Calculated properties

Q: What does DFT (PBEsol) give for TaVO5 (Pm) (at a pressure of 3 GPa) (remark: doubtful)?
A: The electron band mass is 1.18 m0.

Q: What does DFT (PBEsol) give for ordered In0.5Ga0.5AlO3 (R3) (uniaxially strained by +2.4% along [0001])?
A: The electron band mass is 0.30 m0.

Q: What does DFT (PBE) give for ordered In0.5GaAl0.5O3 (R3)?
A: The electron band mass is 0.23 m0.

Q: What does PBEsol+D3 give for AlBN2 (P-4m2) (-1% biaxial strain in the (100) plane)?
A: The electron band mass is 0.42 m0.

Task: estimate the DFT (PBEsol) result for rosiaite-type CaSb2O6 (+2.4% (10-10) biaxial strain, out-of-plane dimension fixed).
Answer: electron band mass 0.39 m0

Task: estimate the DFT-LDA result for ordered Ba0.5Sr0.5TiO3 (P4/mmm) ((001) biaxial strain, ε = -1.5%).
Answer: electron band mass 0.52 m0

Task: estimate the DFT (PBE) result for ScAlO3 (R3m).
Answer: electron band mass 1.65 m0

Q: What does GLLB-SC give for Rb2S3 (Cmc2_1) ((100) biaxial strain, ε = -1%)?
A: The electron band mass is 0.73 m0.

Q: What does r2SCAN+rVV10 give for Ca2ZrGeO6 (Amm2)?
A: The electron band mass is 0.44 m0.

Task: estimate the DFT (PBE) result for Y2HfZrO7 (Cm).
Answer: electron band mass 0.74 m0

Task: estimate the DFT (PBE) result for a 2D sheet of SnS2 (biaxial strain ε∥ = +4%).
Answer: electron band mass 0.43 m0

Task: estimate the DFT (PBEsol) result for Ge5SiN8 (R-3m).
Answer: electron band mass 0.40 m0

Q: What does TASK give for InAlP2 (P3m1)?
A: The electron band mass is 0.41 m0.

Task: estimate the DFT (PBEsol) result for YSc2In3N6 (C2/m) (remark: doubtful: the gap is so narrow that the bands may be inverted).
Answer: electron band mass 0.08 m0

Task: estimate the r2SCAN meta-GGA result for ordered Ba0.5Sr0.5Zr0.5Ti0.5O3 (F-43m).
Answer: electron band mass 0.63 m0

Task: estimate the r2SCAN+D3(BJ) result for ordered Hf0.5Zr0.25Ti0.25O2 (I-4) ((100) biaxial strain, ε = -1.2%) (remark: doubtful).
Answer: electron band mass 2.85 m0

Q: What does DFT (PBEsol) give for Sr2ZrSnO6 (I4/m)?
A: The electron band mass is 0.52 m0.

Task: estimate the rev-vdW-DF2 result for ordered MoSe0.5Te1.5 (P-6m2) ((0001) biaxial strain, ε = -2%) (remark: doubtful: the gap is so narrow that the bands may be inverted).
Answer: electron band mass 0.59 m0

Q: What does PBE+D3(BJ) give for WMoS2Se2 (P3m1) (-1% biaxial strain in the (0001) plane)?
A: The electron band mass is 0.48 m0.

Q: What does DFT (PBEsol) give for ordered Sc0.25In0.25Al0.5N (I-4)?
A: The electron band mass is 0.31 m0.

Task: estimate the r2SCAN meta-GGA result for BaSrZr2O6 (Fm-3m).
Answer: electron band mass 0.51 m0

Q: What does DFT (PBE) give for ordered Hf0.4Zr0.6O2 (I4/mmm) (+2.25% (001) biaxial strain, out-of-plane dimension fixed)?
A: The electron band mass is 0.91 m0.

Task: estimate the PBE+U result for BVO4 (Cmmm).
Answer: electron band mass 0.48 m0

Q: What does DFT-LDA give for ZnGeO2 (P4mm)?
A: The electron band mass is 0.99 m0.